First-principles data

Within PET-OMat-S+D3(BJ) (machine-learned potential), a two-dimensional (2D) nanosheet of ordered In$_{0.5}$Ga$_{0.5}$Se in R3m (2 layers) is found to have a cleavage energy of 0.3 J/m².